Simulation summary

Compound, Functional, Density [g/cm³], Cohesive energy [eV/atom]
double perovskite Sr2ScReO6, r2SCAN, 6.50, 6.17